DFT-r2SCAN predicts that orthorhombic AlLiF4 [Cccm, #66] (remark: without LO-TO splitting) has a top zone-centre optical mode of 692 cm⁻¹. r2SCAN+rVV10 gives tetragonal PtSeI [P4_2/mmc, #131] a density of 8.36 g cm⁻³, a decomposition energy (negative if stable) of 10 meV/atom, a cohesive energy per atom of 3.73 eV/atom and a DOS(EF) of 0.21 per eV per atom. DFT (LDA) predicts that KHf4CN4 [R-3m] has an absorption length at 30.4 nm (TDDFT) of 9.0 nm, an absorption length at 58.4 nm (TDDFT) of 9.4 nm, a 30.4 nm reflectivity calculated with time-dependent DFT of 1.9 % and a 58.4 nm reflectivity calculated with time-dependent DFT of 10.7 %. DFT-r2SCAN gives tetragonal La2O2Se [I4/mmm, #139] a r2SCAN high-frequency relative permittivity of 5.54. DFT-r2SCAN predicts that rhombohedral Al4ZrSc [R-3m, #166] has a volume of 17.8 Å^3/atom. optB86b-vdW gives Ca2In3I7 [Immm] a computed energy gap of 0.85 eV. DFT-r2SCAN gives cubic TcNbSb [F-43m, #216] a formation energy from the elements of -0.14 eV/atom. r2SCAN+rVV10 predicts that Pr2Pt8B [Amm2] has a formation energy from the elements of -0.84 eV/atom. DFT-r2SCAN predicts that β-Na3SbS4 has an electronic dielectric constant of 4.37, a lowest zone-center optical phonon frequency of 54 cm⁻¹, a highest zone-centre vibrational frequency including the LO shift of 399 cm⁻¹ and an average frequency of the IR-active modes of 64 cm⁻¹. DFT-r2SCAN predicts that cubic InAuLiNa [F-43m, #216] has an optical transmission window width above the lowest-energy plasmon of 0.00 eV, a width of the photon-energy interval showing hyperbolic behaviour of 0.00 eV, a CIE 1976 a,b chroma of 56, a lightness index L* of 89, a red–green coordinate a* of -9 and a CIE 1976 colour parameter b* of 56. a learned potential, harmonic, on a structure that the potential relaxed and DFT didn't gives ZrTa4H5 [P2/m] (element: H) a frequency of the softest zone-centre optic mode with a machine-learning interatomic potential (negative when imaginary) of 101 cm⁻¹, a highest Γ-point phonon frequency without LO-TO splitting (machine-learning potential) of 1543 cm⁻¹, a lowest phonon frequency at cell-doubling wavevectors from a machine-learning potential (negative if imaginary) of 53 cm⁻¹, a most negative phonon frequency (MLIP, 0 if no imaginary modes) of 0 cm⁻¹, a highest phonon frequency from a machine-learned interatomic potential of 1547 cm⁻¹ and a ⟨ωph⟩ (ML potential) of 752 cm⁻¹. PBEsol, harmonic gives rhombohedral La4O2N2Se [R3m, #160] a lowest Γ-point optical phonon frequency (PBEsol, negative if imaginary) of 55 cm⁻¹, a highest Γ-point phonon frequency without LO-TO splitting (PBEsol) of 460 cm⁻¹, a min ωph(q) over cell-doubling q (PBEsol, < 0 if imaginary) of 26 cm⁻¹, a PBEsol minimum phonon frequency ω_min (negative if imaginary, otherwise set to 0) of 0 cm⁻¹, a PBEsol highest phonon frequency ω_max of 506 cm⁻¹ and a PBEsol mean phonon frequency ⟨ω⟩ of 219 cm⁻¹.